First-principles data

* Ga1 H2 O4 Y1 (space group Pm): rSCAN (remark: doubtful: it includes the strain energy of another functional's geometry) heat of formation -2.22 eV/atom
* Hf1 N3 Nb1 Zr1 (space group Imm2): PET-OMat-S (machine-learned potential) G_VRH 120.5 GPa, Young's modulus (Voigt–Reuss–Hill average) 312.8 GPa, polycrystalline Poisson's ratio ν (Hill average) 0.298, polycrystalline P-wave velocity 6.586 km s⁻¹, polycrystalline shear wave velocity 3.536 km s⁻¹, Debye temperature (elastic) 519.0 K
* ordered CoGe₀.₅Si₀.₅ (space group P2₁): SevenNet-l3i5 (machine-learned potential) heat of formation -0.42 eV/atom
* ordered Si₂.₂₅Ge₀.₇₅N₄ (space group P1), V_Si[0] (site 7 of 9), 28-atom supercell: revPBE+D3(BJ) (remark: doubtful: the moment doesn't fit the electron count, so bands are partly filled on this k-mesh) calculated max. energy gap near E_F 3.042 eV, calculated E_LUMO − E_HOMO 0.000 eV
* chalcopyrite CuGaSe₂ (space group I4̄2d), (110) slab, 8.1 Å slab: PBE electron affinity 4.15 eV; vs measured: CuGaSe2 (I-42d): electron affinity 4 eV
* ordered TiSi₀.₅Ge₀.₅ (space group Pmn2₁), (100) slab, 7.3 Å slab: BLYP DOS within ~0.2 eV of E_F 0.728 states/eV per atom
* Co1 Ni2 Pd1 (space group C2/m): PBE magnetic moment per atom 0.87 μB per atom
* S2 Se2 Ta1 Zr1 (space group Pm), isolated sheet, 2L: LDA (remark: doubtful) DOS within ~0.2 eV of E_F 0.417 states/eV per atom